Calculated properties

## 4H-silicon carbide, niobium dopant on a silicon site, 4H polytype, charge -1, spin 1, on the quasi-cubic site of Si, about C3v symmetry, nucleus: C with 3 Si at 1.83 to 1.84 Å and 1 Nb at 2.08 Å, 2.08 Å from the atom with the most spin, mean of 3 alike
r2SCAN on HSE06 geometries results
remark: in a test radical the isotropic part was over 25% off the all-electron value
isotropic ¹³C hyperfine coupling a: -4.41 MHz
axial ¹³C hyperfine coupling b (A∥ = a + 2b): 1.12 MHz

## diamond (carbon), substitutional cobalt, charge -1, spin 1, about C3v symmetry, nucleus: C with 4 C at 1.54 to 1.56 Å, 2.94 Å from the atom with the most spin, mean of 3 alike
r2SCAN on HSE06 geometries results
remark: in a test radical the isotropic part was over 25% off the all-electron value
isotropic ¹³C hyperfine coupling a: 6.09 MHz
axial ¹³C hyperfine coupling b (A∥ = a + 2b): 0.44 MHz